Simulation summary

* amorphous GaZnO_x (Ga/Zn = 1/1), O atom (neighbours Ga at 1.86 Å (which has 4 O), Ga at 1.94 Å (3 O), Zn at 1.94 Å (4 O); 3.08 Å from the defect) at an O vacancy (charge 0; the missing O was bonded to 1 Ga and 2 Zn; nearest metals Ga at 1.4 Å, Zn at 1.6 Å, Zn at 2.2 Å, Ga at 3.1 Å and Ga at 3.5 Å), 1 eV broadening, energy scale calibrated to ZnO's measured peak: LAK with a full core hole on r2SCAN geometries (remark: not checked against measurements; a learned potential made the glass) O K-edge σ_abs at peak 1 of 2 0.98 Mb, O K-edge absorption cross section at the 2nd of 2 peaks 0.87 Mb
* amorphous InGaZnO4 cooled from the melt at 3 K/ps, O atom (neighbours Ga at 1.91 Å (which has 5 O), In at 2.09 Å (6 O), Zn at 2.09 Å (5 O), In at 2.29 Å (6 O)), defect-free, quenched sample 5, 1 eV broadening, energy scale calibrated to ZnO's measured peak: LAK with a full core hole on r2SCAN geometries (remark: not checked against measurements; a learned potential made the glass) O K-edge σ_abs at peak 1 of 3 0.92 Mb, O K-edge absorption cross section at the 2nd of 3 peaks 0.91 Mb, σ_abs at the 3rd of 3 O K-edge peaks 0.68 Mb